Calculated properties

B_1 on clean MgO(100) / GGA-PBEsol (remark: not checked against measurements) / adsorption energy relative to the free atom (negative = bound) -2.838 eV
single Cu adatom on the Al_0.75Co_0.25 top layer of Al(111) / RPBE (remark: the same calculation in r2SCAN+rVV10 missed its lab check on metal adatoms; the adatom is partly embedded, or the surface buckles under it; the clean slab's structure differs between functionals; the added element's arrangement is assumed) / adsorption energy relative to the free atom (negative = bound) -3.911 eV
single Ga atom adsorbed on Ru(0001) with a monolayer of H in the fcc hollow sites / rev-vdW-DF2 (remark: the same calculation in r2SCAN+rVV10 missed its lab check on metal adatoms) / adsorption energy relative to the free atom (negative = bound) -2.527 eV
isolated Ge adatom on the fully condensed, siloxane-capped α-quartz SiO2(0001) surface / HSE06+D3(BJ)//r2SCAN+rVV10 (remark: not checked against measurements) / adsorption energy relative to the free atom (negative = bound) -0.436 eV